Simulation summary

| crystal | symmetry | theory | result |
|---|---|---|---|
| Na5CoO2Te | P4/mmm | r²SCAN | magnitude of e²qQ/h at the O site 0.092 MHz; position of the highest-frequency peak in the oxygen NQR spectrum 0.028 MHz; electric field gradient Vzz at Te 5.79 ×10²¹ V/m²; (Vxx − Vyy)/Vzz at the Te site 0.00 |
| orthorhombic KHf₂N₃ | Cmcm, orthorhombic | r²SCAN | shortest Hf–N distance 1.98 Å; shortest K–N distance 2.55 Å |
| CsMnIn2Br5 | I4/mcm | r2SCAN+U+rVV10 shifted to the HSE06 gap | n(E ⊥ c) at 589 nm 2.24; index of refraction for c-polarized light (589 nm) 2.17 |
| NaCdCrCl6 | P-31c | r2SCAN+U+rVV10 | volume 23 Å^3/atom |
| CsLiEu2O4 | Cmcm | HSE | calculated Eg (direct) 2.94 eV |
| tetragonal Y₂NiRh | P4/mmm, tetragonal | r²SCAN | ρλ figure of merit along the worst transport axis 13.0 ×10⁻¹⁶ Ω m² |
| orthorhombic gold(II) sulfate | Pbca, orthorhombic | r2SCAN + SOC | magnitude of the valence-band spin splitting 0.00 meV; coefficient α of the SOC-induced valence-band spin splitting 0.00 eV Å; SOC-induced conduction-band spin splitting 0.00 meV; SOC-induced spin-splitting parameter α (conduction band) 0.00 eV Å |
| Ba6PSe2Cl3 | C2/m | r2SCAN+rVV10 | real part ε1 of the complex permittivity for 633 nm light 2.2; ε″(633 nm) 0.31 |
| trigonal NaScVCl₆ | P-31c, trigonal | r2SCAN+U | energy above the convex hull 0.0 meV per atom; ρ 2.53 g/cm^3 |
| tetragonal Cs₂SrU₂S₇ | I4/mmm, tetragonal | r2SCAN+rVV10 | shortest U–S distance 2.46 Å; shortest Sr–S distance 3.44 Å; shortest Cs–S distance 3.53 Å |
| (H3O)I·2H2O | Cc | r2SCAN+rVV10 | mean net atomic charge of O from Bader analysis -1.24 e; mean net atomic charge of H from Bader analysis 0.63 e; mean net atomic charge of I from Bader analysis -0.68 e |
| tetragonal Pd₉InGa₂ | P4/mmm, tetragonal | r²SCAN | Fermi-level DOS projected onto Pd 4d orbitals (per eV per Pd atom) 0.81; Fermi-level DOS projected onto In 5s orbitals (per eV per In atom) 0.18; Fermi-level DOS projected onto In 5p orbitals (per eV per In atom) 0.16; Fermi-level DOS projected onto Ga 4s orbitals (per eV per Ga atom) 0.20; Fermi-level DOS projected onto Ga 4p orbitals (per eV per Ga atom) 0.15 |
| Na2MgIrO4 | P2/m | r²SCAN | Ir 5d electron count per atom (filled states) 6.8; iridium 5d band centre (filled states only, Fermi level at zero) -3.41 eV; O 2p electron count per atom (filled states) 5.2; oxygen 2p band centre (filled states only, Fermi level at zero) -4.00 eV |
| BiSbAs2 | Pm | r2SCAN+rVV10 | formation energy 0.0 eV atom⁻¹ |
| monoclinic Y₈RuAu₂ | C2/m, monoclinic | r²SCAN | electric field gradient Vzz at Ru -5.22 ×10²¹ V/m²; (Vxx − Vyy)/Vzz at the Ru site 0.26; magnitude of e²qQ/h at the Ru site 58.0 MHz; position of the highest-frequency peak in the ruthenium NQR spectrum 17.2 MHz |
| orthorhombic Pr₃TaO₇ | Cmcm, orthorhombic | r²SCAN | shear modulus 78.9 GPa; Young's modulus E 199 GPa; Poisson ratio (ν) 0.26; ρ 7.36 g/cm^3; hydrostatic bulk modulus 132 GPa; elastic anisotropy (universal index) 0.33 |
| C14 Laves phase NbFe₂ | P6₃/mmc, hexagonal | r²SCAN | Nb 4d electron count per atom (filled states) 4.4; niobium 4d band centre (filled states only, Fermi level at zero) -2.30 eV; Fe 3d electron count per atom (filled states) 6.7; iron 3d band centre (filled states only, Fermi level at zero) -2.66 eV |
| hexagonal CaAgIn | P-62m, hexagonal | r²SCAN | absorptive part of the interband relative permittivity at 0.5 eV 51; absorptive part of the interband relative permittivity at 0.75 eV 57; absorptive part of the interband relative permittivity at 1 eV 30; absorptive part of the interband relative permittivity at 1.25 eV 24; absorptive part of the interband relative permittivity at 1.5 eV 20; absorptive part of the interband relative permittivity at 2 eV 13 |
| Ta5GeSi2 | I4/mcm | r²SCAN | first-neighbor distance r(Si–Si) 2.42 Å; shortest Ta–Si distance 2.57 Å; shortest Ta–Ge distance 2.73 Å |
| Ruddlesden-Popper Ca₄Mn₃O₁₀ | - | r2SCAN+U | B0 172 GPa |
| La2OS2 | Ibam | r²SCAN | volume 23 Å^3/atom |
| BaLaGaSe4 | P21/m | r2SCAN+rVV10 shifted to the HSE06 gap | n(0) 2.51; high-frequency relative permittivity 6.28; refractive index at 589 nm 2.69; long-wavelength refractive-index anisotropy 0.050; birefringence Δn at 589 nm 0.063; direct optical absorption onset E_onset at 1 μm⁻¹ 2.92 eV |
| Ti5MoIr4 | P4/mmm | r²SCAN | absorptive part of the interband relative permittivity at 0.5 eV 68; absorptive part of the interband relative permittivity at 0.75 eV 43; absorptive part of the interband relative permittivity at 1 eV 37; absorptive part of the interband relative permittivity at 1.25 eV 34; absorptive part of the interband relative permittivity at 1.5 eV 28; absorptive part of the interband relative permittivity at 2 eV 24 |
| trigonal RbNaPuCl₆ | P-31c, trigonal | r2SCAN+U | mean net atomic charge of Rb from Bader analysis 0.90 e; mean net atomic charge of Na from Bader analysis 0.89 e; mean net atomic charge of Pu from Bader analysis 2.32 e; mean net atomic charge of Cl from Bader analysis -0.68 e |
| Ni3CuGa2 | P4/mmm | r²SCAN | shortest Ni–Ga distance 2.44 Å; shortest Ni–Cu distance 2.47 Å |
| tetragonal Ta₄Nb₃Mn | P4/mmm, tetragonal | r²SCAN | calculated electronic band gap Eg with SOC included 0.00 eV |
| hexagonal TiZnGa | P-6m2, hexagonal | r²SCAN | stiffness coefficient c11 247 GPa; stiffness coefficient c12 81.3 GPa; stiffness coefficient c13 64.1 GPa; stiffness coefficient c33 208 GPa; stiffness coefficient c44 95.9 GPa |
| tetragonal Ca₂Rh₅InAs₂ | P4/mbm, tetragonal | r²SCAN | Rh 4d electron count per atom (filled states) 8.5; rhodium 4d band centre (filled states only, Fermi level at zero) -2.57 eV; In 5s electron count per atom (filled states) 1.2; indium 5s band centre (filled states only, Fermi level at zero) -6.30 eV; In 5p electron count per atom (filled states) 2.3; indium 5p band centre (filled states only, Fermi level at zero) -2.87 eV |
| tetragonal YHf₂Co₂ | I4/mmm, tetragonal | r²SCAN | absorptive part of the interband relative permittivity at 0.5 eV 38; absorptive part of the interband relative permittivity at 0.75 eV 37; absorptive part of the interband relative permittivity at 1 eV 23; absorptive part of the interband relative permittivity at 1.25 eV 25; absorptive part of the interband relative permittivity at 1.5 eV 22; absorptive part of the interband relative permittivity at 2 eV 20 |
| trigonal SrZrWO₆ | P-31c, trigonal | r²SCAN | average Bader volume of Sr 17.8 Å3; average Bader volume of Zr 10.2 Å3; average Bader volume of W 8.6 Å3; average Bader volume of O 15.8 Å3 |
| Ag2Al2SeS3 | C2 | r²SCAN | band gap pressure coefficient 53.5 meV/GPa; calculated band gap volume deformation potential -3.57 eV; calculated aV (lowest direct gap) -3.21 eV; hydrostatic bulk modulus 66.7 GPa |
| herbertsmithite (Cu₃Zn(OH)₆Cl₂) | - | r2SCAN shifted to the HSE06 gap | direct optical absorption onset E_onset at 1 μm⁻¹ 3.93 eV; calculated blueshift of the absorption onset from the bandgap 0.01 eV; direct optical absorption onset E_onset at 10 μm⁻¹ 4.26 eV; absorption coefficient at 589 nm from direct transitions 0.00 per μm; ideal PCE at 0.5 μm absorber thickness (direct transitions only) 0.1 % |